TiCl<sub>4</sub> on unpassivated AlN(10-10), coverage 1.08 per nm², intact; r²SCAN+rVV10 (remark: partly dissociated, with a bond stretched by over 18%); shortest Cl(adsorbate)-Al(surface) bond length 2.24 angstrom; shortest Ti(adsorbate)-N(surface) bond length 1.94 angstrom; largest Δd(Ti-Cl) on adsorption 0.450 angstrom